{"formula": "AlGeTe3", "sg": "Cmc21", "xc": "r²SCAN+rVV10", "colour CIELAB (L*)": 66, "colour CIELAB (a*)": -3, "colour CIELAB (b*)": -8, "colour CIELAB (C*)": 9}
{"formula": "Ba2PtCu", "sg": "P21/m", "xc": "DFT (r2SCAN)", "colour CIELAB (L*)": 70, "colour CIELAB (a*)": 1, "colour CIELAB (b*)": 2, "colour CIELAB (C*)": 3}
{"formula": "NdCoGe3", "sg": "I4mm", "xc": "DFT (r2SCAN)", "colour CIELAB (L*)": 81, "colour CIELAB (a*)": -2, "colour CIELAB (b*)": 5, "colour CIELAB (C*)": 5}
{"formula": "WPdB", "sg": "Cmcm", "xc": "DFT (r2SCAN)", "colour CIELAB (L*)": 82, "colour CIELAB (a*)": -1, "colour CIELAB (b*)": 4, "colour CIELAB (C*)": 4}
{"formula": "Zr2TiPd", "sg": "P4/mmm", "xc": "DFT (r2SCAN)", "colour CIELAB (L*)": 81, "colour CIELAB (a*)": -1, "colour CIELAB (b*)": 10, "colour CIELAB (C*)": 11}
{"formula": "SrCaSb4", "sg": "Pm", "xc": "r²SCAN+rVV10", "colour CIELAB (L*)": 78, "colour CIELAB (a*)": -2, "colour CIELAB (b*)": 0.00, "colour CIELAB (C*)": 2}
{"formula": "MnGe2", "sg": "I4/mcm", "xc": "DFT (r2SCAN)", "colour CIELAB (L*)": 79, "colour CIELAB (a*)": 1, "colour CIELAB (b*)": -3, "colour CIELAB (C*)": 3}
{"formula": "TiNiRhGa", "sg": "I-4m2", "xc": "DFT (r2SCAN)", "colour CIELAB (L*)": 79, "colour CIELAB (a*)": -7, "colour CIELAB (b*)": 3, "colour CIELAB (C*)": 8}
{"formula": "Y2PtGa", "sg": "P4/mmm", "xc": "DFT (r2SCAN)", "colour CIELAB (L*)": 78, "colour CIELAB (a*)": 3, "colour CIELAB (b*)": 8, "colour CIELAB (C*)": 8}
{"formula": "LaCu3Ga2", "sg": "P63/mmc", "xc": "DFT (r2SCAN)", "colour CIELAB (L*)": 80, "colour CIELAB (a*)": -3, "colour CIELAB (b*)": 11, "colour CIELAB (C*)": 11}
{"formula": "LiTb5Sn3", "sg": "P63/mcm", "xc": "DFT (r2SCAN)", "colour CIELAB (L*)": 74, "colour CIELAB (a*)": 1, "colour CIELAB (b*)": 5, "colour CIELAB (C*)": 5}
{"formula": "La3Pt2Sn3", "sg": "Cmcm", "xc": "DFT (r2SCAN)", "colour CIELAB (L*)": 75, "colour CIELAB (a*)": 0.00, "colour CIELAB (b*)": 3, "colour CIELAB (C*)": 3}